Q: What does the study of adsorption in HSE06+D4 (starting from r2SCAN+rVV10's structures) give for the (100) surface of ZnIn2S4 (space group I-4)?
A: The energy of adsorption of hydrogen from D4-corrected HSE06 is 0.02 eV.